DFT results

crystal; system; theory; remark; ionization potential change ΔI compared with the bare slab (bulk valence band top to vacuum level, both faces averaged) [eV]
freestanding (101)-oriented ZrO₂ thin film 8 cation layers thick, cut from the ferroelectric orthorhombic Pca2_1 phase; spontaneous polarization along c, positive termination gains 1 Cl⁻ and negative termination gains 1 H⁺, both per 37 Å²; one-shot HSE06 on r2SCAN+rVV10 orbitals and geometries; "not checked against measurements; sensitive to the arrangement of H"; -0.06
free-standing (001)-oriented anatase TiO₂ film (I41/amd, 6 cation layers thick); double-sided adsorption, 3 HCl per side per (2×2) cell of 57 Å²; one-shot HSE06 on r2SCAN+rVV10 orbitals and geometries; "not checked against measurements; sensitive to the arrangement of H"; 1.23
freestanding Ga₂O₃ membrane with (100) faces and 6 cation layers, taken from the β polymorph (C2/m); Miller indices referred to a 12.2 × 3.0 × 5.8 Å cell, 2×1 surface cell, 2 HF adsorbed per 35 Å² cell on each surface; one-shot HSE06 on r2SCAN+rVV10 orbitals and geometries; "not checked against measurements; sensitive to the arrangement of H"; 0.30
freestanding (100)-oriented HfO₂ thin film 8 cation layers thick, cut from the ferroelectric orthorhombic Pca2_1 phase; P ∥ c, 2 H₂O(ads) per face, 25 Å² cell; one-shot HSE06 on r2SCAN+rVV10 orbitals and geometries; "not checked against measurements; sensitive to the arrangement of H"; -1.79
freestanding (101)-oriented Hf₀.₅Zr₀.₅O₂ thin film 8 cation layers thick, cut from the ferroelectric orthorhombic Pca2_1 phase; spontaneous polarization along c, Hf/Zr/Hf/Zr plane sequence, top and bottom surfaces each with 2 H₂O added per 37 Å²; one-shot HSE06 on r2SCAN+rVV10 orbitals and geometries; "not checked against measurements; it may have no barrier to the lower form; sensitive to the arrangement of H; only metastable"; -0.27
free-standing fluorite (Fm-3m) CeO₂(100) slab with 6 cation layers; 1 NH₃(ads) per side per cell, cell area 29 Å²; one-shot HSE06 on r2SCAN+rVV10 orbitals and geometries; "not checked against measurements; sensitive to the arrangement of H"; -1.19
free-standing wurtzite (P6_3mc) GaN(101̄0) slab with 6 cation layers; double-sided adsorption, 2 HCl per side per (2×1) cell of 33 Å²; one-shot HSE06 on r2SCAN+rVV10 orbitals and geometries; "not checked against measurements; sensitive to the arrangement of H"; 1.60
a free-standing (10-10) film of 6 cation layers cut from wurtzite (P63mc) AlN; 2×1 cell, with 1 NH3 taken up on each face per 31 Å² cell; one-shot HSE06 on r2SCAN+rVV10 orbitals and geometries; "not checked against measurements; sensitive to the arrangement of H"; -1.74
isolated slab of 8 cation layers cleaved from bulk α-Al₂O₃ (corundum, R3̄c) along the (011̄2) plane; orientation given for a 4.8 × 4.8 × 13.0 Å bulk cell, each surface carrying 1 adsorbed NH₃ per 24 Å²; one-shot HSE06 on r2SCAN+rVV10 orbitals and geometries; "not checked against measurements; sensitive to the arrangement of H"; -2.55
free-standing (01-11) film of 6 cation layers cut from hexagonal (P-3m1) La2O3; Miller indices referred to a 3.9 × 3.9 × 6.1 Å cell, 2×1 surface cell, 1 NH₃ adsorbed per 55 Å² cell on each surface; one-shot HSE06 on r2SCAN+rVV10 orbitals and geometries; "not checked against measurements; sensitive to the arrangement of H"; -0.08